Q: What does HSE06 give for CsErCdTe3 (Cmcm) (remark: 4f levels left out)?
A: The theoretical least direct gap is 2.26 eV.

Q: What does HSE06 give for ordered ZnTe0.5S0.5 (Cm)?
A: The theoretical least direct gap is 2.11 eV and the theoretical band gap with spin-orbit coupling is 1.99 eV.
Measurements on ZnTe0.5S0.5 (alloy) find a band gap of 2.36 eV.

Q: What does HSE06 give for scandium oxysulfide (P63/mmc)?
A: The theoretical least direct gap is 3.77 eV.

Q: What does HSE06 give for BaSi6ON8 (Imm2)?
A: The theoretical least direct gap is 5.72 eV.

Q: What does HSE06 give for CuGa3As2Se2 (P-4m2)?
A: The theoretical least direct gap is 0.94 eV, the density is 5.34 g/cm³ and the energy above competing phases is 10 meV/atom.

Task: estimate the HSE06 result for kesterite Cu2BeSnSe4.
Answer: theoretical least direct gap 1.20 eV

Task: estimate the HSE06 result for Cu2CdSiSe3S (Cm).
Answer: theoretical least direct gap 1.69 eV, theoretical band gap with spin-orbit coupling 1.65 eV, density 5.10 g/cm³ and energy above competing phases 6 meV/atom

Task: estimate the HSE06 result for Cd2PI (I-42d).
Answer: theoretical least direct gap 1.99 eV